Computed values

Within r²SCAN+rVV10, BaAg2SnS4 (I222, orthorhombic) is found to have a ΔH_f of -0.93 eV per atom. Within r²SCANh, Cd3ZnS4 (P-43m, cubic) is found to have a ΔH_f of -0.88 eV per atom. Within r2SCAN, TaPd5Au2 (I4/mmm, tetragonal) is found to have a ΔH_f of -0.34 eV per atom. Rb2SrBr4 (Pbam) was studied in r2SCAN, where its ΔH_f equals -2.19 eV per atom. AgZn2AlTe4 (I-42m, tetragonal) was studied in r²SCAN+rVV10, where its ΔH_f equals -0.46 eV per atom. Within optB86b-vdW, ZnBeSi2N4 (Pc, monoclinic) is found to have a ΔH_f of -1.12 eV per atom. Within r2SCAN, Ru2TiSi (Fm-3m) is found to have a ΔH_f of -0.97 eV per atom. Within r2SCAN, MgIr2Si (Fm-3m) is found to have a ΔH_f of -0.59 eV per atom. Within r2SCAN, Bi2O2S (Pnnm, orthorhombic) is found to have a ΔH_f of -1.04 eV per atom. Within HSE06, InGa7As8 (F-43m, cubic) is found to have a ΔH_f of -0.42 eV per atom. Within r2SCAN, Sc5Ru4Au (P4/mmm, tetragonal) is found to have a ΔH_f of -0.68 eV per atom. CrP4 (C2/c) was studied in r2SCAN, where its ΔH_f equals -0.31 eV per atom. Within r2SCAN, Ag18MnN6Se5O18 (P1, triclinic) is found to have a ΔH_f of -0.14 eV per atom. Zn15FeHf16O48 (P1) was studied in r2SCAN, where its ΔH_f equals -2.86 eV per atom. CoGa2Se4 (P-3m1, trigonal) was studied in r²SCAN+rVV10, where its ΔH_f equals -0.56 eV per atom. Within r²SCAN+rVV10, ThSnTe (P4/nmm, tetragonal) is found to have a ΔH_f of -1.16 eV per atom. chalcopyrite AgGaSe2 (I-42d) was studied in r²SCAN+rVV10, where its ΔH_f equals -0.52 eV per atom. Measurements on AgGaSe2 (I-42d) find a formation enthalpy of -239.4 kJ/mol (298 K, EMF). RuGa15Si8Te8 (C2) was studied in r²SCAN+rVV10, where its ΔH_f equals -0.13 eV per atom. Sr4Ti3Nb2O15 (R-3m) was studied in r2SCAN, where its ΔH_f equals -3.30 eV per atom. Within r2SCAN, K3GeO3(NH2) (P-1, triclinic) is found to have a ΔH_f of -1.36 eV per atom. Within r2SCAN, Rb2AgPS4 (P-1, triclinic) is found to have a ΔH_f of -0.90 eV per atom. Within r2SCAN, ScMg2Pt (Cmcm, orthorhombic) is found to have a ΔH_f of -0.70 eV per atom. CaMg7Ni16O32 (I-42m, tetragonal) was studied in r²SCAN+U, where its ΔH_f equals -1.56 eV per atom. 1T-HfSe2 (P-3m1) was studied in r²SCAN+D4, where its ΔH_f equals -1.55 eV per atom.